r²SCAN+rVV10 gives Se₅Zr (space group No. 63) a density of 5.11 g/cc, an E_hull (compound itself excluded from the hull) of 37 meV per atom, an E_coh per atom of 4.04 eV atom⁻¹ and a D(E_F) of 0.01 per eV per atom.
DFT (r2SCAN) gives Ti2MnB2 (space group P4/mbm) a density of 5.53 g/cc, an E_hull (compound itself excluded from the hull) of -13 meV per atom, an E_coh per atom of 5.73 eV atom⁻¹ and a D(E_F) of 0.26 per eV per atom.
DFT (r2SCAN) predicts that BGe₃V₅ (space group No. 193) (without spin polarization) has a density of 7.09 g/cc, an E_coh per atom of 5.08 eV atom⁻¹ and a D(E_F) of 0.631 per eV per atom.
r²SCAN+rVV10 predicts that AsGeSe (space group No. 52) has a density of 4.88 g/cc, an E_hull (compound itself excluded from the hull) of -23 meV per atom and an E_coh per atom of 3.48 eV atom⁻¹. When it is measured, the density is 5.03 g/cm³ (X-ray density, X-ray diffraction).